DFT results

Compound, Symmetry, System, Method, Theoretical electronic band gap [eV]
(001) In2Ag3Ca2 surface, C2/m, film thickness 13.1 Å, DFT (PBEsol), 0.0
ZnRh2Ta, I4/mmm, -, DFT (PBEsol), 0.0
CrV, Fd-3m, -, HSE06 hybrid DFT, 0.0
inverse trirutile V2WO6, -, -, SOGGA, 0.0